Simulation summary

Calculations on H2O2 on the bare tungsten (110) surface (non-dissociative adsorption, θ = 0.88 nm⁻²) with r2SCAN+rVV10 (remark: at best metastable, as a reacted form is lower in r2SCAN+rVV10) yield a min. d(O–W), adsorbate O to surface W of 2.19 angstrom, a largest O-O bond length change upon adsorption of 0.049 angstrom and a largest change in O-H bond length on adsorption of 0.019 angstrom.